Computed values

Q: What does RPBE//rev-vdW-DF2 give for the dissociation of adsorbed CH3CH2I into adsorbed C2H5 and I on CO-precovered Ru(0001) (9.8 CO per nm²) (slab cell with a surface area of 1.02 nm²) (remark: the reactant is unbound in this method, so this means little)?
A: The activation energy from the adsorbed reactant is 1.04 eV.

Q: What does rev-vdW-DF2 give for the reaction NH2NH* → NHNH* + H* on Pt(111) (remark: this method missed its lab check)?
A: The activation energy from the adsorbed reactant is 0.96 eV.